Calculated properties

DFT (r2SCAN) gives a neutral vacant carbon site in Al$_{2}$CO (P$\bar{6}$m2) (supercell size: 32 atoms) a mean radial displacement of the defect's first coordination shell (positive outward) of 0.016 Å and a largest atomic shift in the host crystal of 0.063 Å. DFT-PBEsol gives a neutral vacant lithium site in Suzuki phase Li$_{6}$MgF$_{8}$ (supercell size: 30 atoms) a mean radial displacement of the defect's first coordination shell (positive outward) of 0.109 Å and a largest atomic shift in the host crystal of 0.133 Å. rVV10 predicts that a neutral vacant selenium site (site 1 of 5) in W$_{2}$Mo$_{2}$S$_{3}$Se$_{5}$ (P3m1) (supercell size: 36 atoms) has a mean radial displacement of the defect's first coordination shell (positive outward) of -0.021 Å and a largest atomic shift in the host crystal of 0.065 Å. DFT-PBEsol gives neutral magnesium on the cadmium site in Mg$_{3}$CdS$_{4}$ (R3m) (32-atom simulation cell, -1.5% equibiaxial strain parallel to (111)) a mean radial displacement of the defect's first coordination shell (positive outward) of -0.075 Å and a largest atomic shift in the host crystal of 0.075 Å. DFT (r2SCAN) gives a neutral Sr-on-Sb antisite in SrCuSb (P63/mmc) (24-atom cell) a mean radial displacement of the defect's first coordination shell (positive outward) of 0.249 Å and a largest atomic shift in the host crystal of 0.249 Å. DFT (r2SCAN) gives a neutral vacant oxygen site (site 6 of 6) in SnSiGeO$_{6}$ (P1) (supercell size: 27 atoms) (remark: doubtful: the result may have an error that comes from the set-up or the analysis) a mean radial displacement of the defect's first coordination shell (positive outward) of -0.188 Å. DFT (r2SCAN) gives a neutral vacant scandium site (site 1 of 3) in Sc$_{5}$InN$_{6}$ (P$\bar{3}$m1) (supercell size: 36 atoms) a mean radial displacement of the defect's first coordination shell (positive outward) of 0.157 Å and a largest atomic shift in the host crystal of 0.160 Å. DFT-PBEsol gives neutral germanium on the silicon site (site 2 of 2) in Pd$_{4}$GeSi (P$\bar{6}$) (supercell size: 36 atoms) a mean radial displacement of the defect's first coordination shell (positive outward) of 0.044 Å and a largest atomic shift in the host crystal of 0.056 Å. DFT-PBE predicts that neutral boron on the carbon site (site 1 of 3) in LiBC$_{5}$ (Amm2) (supercell size: 28 atoms) has a mean radial displacement of the defect's first coordination shell (positive outward) of 0.060 Å and a largest atomic shift in the host crystal of 0.066 Å. DFT-PBEsol gives neutral gallium on the aluminum site (next to 10 Al and 2 Ga) in GaAl$_{6}$ (C2/m) (supercell size: 35 atoms) a mean radial displacement of the defect's first coordination shell (positive outward) of 0.009 Å and a largest atomic shift in the host crystal of 0.019 Å. DFT (r2SCAN) predicts that a neutral vacant titanium site in TiNbAlC (P$\bar{6}$m2) (supercell size: 32 atoms) has a mean radial displacement of the defect's first coordination shell (positive outward) of 0.088 Å and a largest atomic shift in the host crystal of 0.092 Å. DFT-PBE predicts that neutral silicon on the indium site in thortveitite-type In$_{2}$Si$_{2}$O$_{7}$ (supercell size: 33 atoms) has a mean radial displacement of the defect's first coordination shell (positive outward) of -0.367 Å and a largest atomic shift in the host crystal of 0.724 Å. PBE+D3(BJ) gives a neutral vacant sulfur site (site 1 of 3) in W$_{2}$S$_{3}$Se (P3m1) (supercell size: 24 atoms) a mean radial displacement of the defect's first coordination shell (positive outward) of -0.050 Å and a largest atomic shift in the host crystal of 0.060 Å. DFT-PBEsol predicts that a neutral vacant tellurium site (site 2 of 4) in Cd$_{3}$SeTe$_{2}$ (P3m1) (supercell size: 36 atoms) has a mean radial displacement of the defect's first coordination shell (positive outward) of -0.612 Å and a largest atomic shift in the host crystal of 1.053 Å. DFT-PBE predicts that a neutral N vacancy in In2CN (R-3m) (28-atom cell) has a mean radial displacement of the defect's first coordination shell (positive outward) of 0.138 Å and a largest atomic shift in the host crystal of 0.138 Å. DFT-PBE gives a neutral Zr vacancy in Hf3ZrN4 (Cmmm) (32-atom cell) a mean radial displacement of the defect's first coordination shell (positive outward) of 0.047 Å and a largest atomic shift in the host crystal of 0.082 Å. DFT-PBE predicts that a neutral vacant sulfur site in MgZnSSe (P3m1) (supercell size: 36 atoms) has a mean radial displacement of the defect's first coordination shell (positive outward) of -0.005 Å and a largest atomic shift in the host crystal of 0.747 Å. DFT (r2SCAN) predicts that a neutral vacant silicon site (14-fold site) in TiTaSi$_{4}$ (F222) (supercell size: 36 atoms) has a mean radial displacement of the defect's first coordination shell (positive outward) of -0.041 Å and a largest atomic shift in the host crystal of 0.132 Å. DFT-PBEsol predicts that neutral tin on the zinc site in ZnSnN$_{2}$ (R3m) (supercell size: 28 atoms) has a mean radial displacement of the defect's first coordination shell (positive outward) of 0.038 Å and a largest atomic shift in the host crystal of 0.083 Å. DFT (LDA) predicts that a neutral vacant chlorine site in CsCl (Cmmm) (32-atom simulation cell, -3% equibiaxial strain parallel to (110)) has a mean radial displacement of the defect's first coordination shell (positive outward) of -0.005 Å and a largest atomic shift in the host crystal of 0.026 Å. DFT (r2SCAN) gives a neutral vacant aluminum site (next to 4 Ag and 8 Al) in AlAg (P4/mmm) (supercell size: 24 atoms) a mean radial displacement of the defect's first coordination shell (positive outward) of -0.019 Å and a largest atomic shift in the host crystal of 0.053 Å. DFT-PBE gives neutral titanium on the lead site in PbTiO$_{2}$S (P4mm) (supercell size: 30 atoms) a mean radial displacement of the defect's first coordination shell (positive outward) of -0.122 Å and a largest atomic shift in the host crystal of 0.148 Å. DFT-PBE gives a neutral vacant nitrogen site (site 2 of 2) in Ti$_{2}$NbN$_{3}$ (Immm) (supercell size: 30 atoms) a mean radial displacement of the defect's first coordination shell (positive outward) of 0.066 Å and a largest atomic shift in the host crystal of 0.085 Å. DFT-PBEsol predicts that a neutral vacant titanium site in TiTaAl$_{2}$ (Pmmm) (supercell size: 32 atoms) has a mean radial displacement of the defect's first coordination shell (positive outward) of -0.022 Å and a largest atomic shift in the host crystal of 0.043 Å. DFT-PBEsol gives a neutral vacant boron site (site 1 of 2) in NbMoB$_{4}$ (Pmmm) (supercell size: 24 atoms) a mean radial displacement of the defect's first coordination shell (positive outward) of -0.002 Å and a largest atomic shift in the host crystal of 0.077 Å. r²SCAN+D3(BJ) predicts that a neutral vacant tellurium site (site 2 of 3) in Mo$_{4}$S$_{4}$SeTe$_{3}$ (P3m1) (supercell size: 36 atoms) has a mean radial displacement of the defect's first coordination shell (positive outward) of -0.099 Å and a largest atomic shift in the host crystal of 0.114 Å. DFT (r2SCAN) predicts that a neutral vacant fluorine site in HfSF$_{2}$ (P4/mmm) (supercell size: 32 atoms) has a mean radial displacement of the defect's first coordination shell (positive outward) of -0.057 Å and a largest atomic shift in the host crystal of 0.137 Å. DFT-PBEsol gives a neutral vacant gold site in L12 AuCu$_{3}$ (Pm$\bar{3}$m) (supercell size: 32 atoms) a mean radial displacement of the defect's first coordination shell (positive outward) of -0.070 Å and a largest atomic shift in the host crystal of 0.070 Å. r²SCAN+D3(BJ) predicts that a neutral vacant indium site in InGaS$_{2}$ (P$\bar{6}$m2) (supercell size: 32 atoms) has a mean radial displacement of the defect's first coordination shell (positive outward) of -0.779 Å and a largest atomic shift in the host crystal of 1.347 Å. DFT-PBE gives a neutral Si vacancy (site 2 of 2) in GeSi5N8 (I-4) (28-atom cell) a mean radial displacement of the defect's first coordination shell (positive outward) of 0.196 Å and a largest atomic shift in the host crystal of 0.233 Å. PBE+D3(BJ) gives neutral niobium on the tungsten site (site 1 of 2) in NbW$_{2}$MoS$_{8}$ (P3m1) (supercell size: 36 atoms) a mean radial displacement of the defect's first coordination shell (positive outward) of 0.033 Å and a largest atomic shift in the host crystal of 0.038 Å. PBE+D3(BJ) predicts that neutral indium on the tellurium site in In$_{3}$GaTeSe$_{3}$ (P3m1) (supercell size: 32 atoms) has a mean radial displacement of the defect's first coordination shell (positive outward) of -0.080 Å and a largest atomic shift in the host crystal of 0.089 Å.